DFT results

Ag3O4ReSe (space group P213) | DFT (r2SCAN) | density: 6.22 g cm⁻³ | signed distance to the hull of all other phases (positive above): 51 meV per atom | cohesive energy: 4.24 eV/atom
InO6RuSr2 (space group P21/c) | DFT (r2SCAN) | density: 6.21 g cm⁻³ | signed distance to the hull of all other phases (positive above): -19 meV per atom | cohesive energy: 5.15 eV/atom
Nb3Rh4Sb4 (space group P-43m) | DFT (r2SCAN) | density: 8.39 g cm⁻³ | signed distance to the hull of all other phases (positive above): 105 meV per atom | cohesive energy: 5.18 eV/atom | N(E_F): 0.87 per eV per atom
half-Heusler PtSnTi | r²SCAN+rVV10 | density: 10.23 g cm⁻³ | signed distance to the hull of all other phases (positive above): -244 meV per atom | cohesive energy: 5.77 eV/atom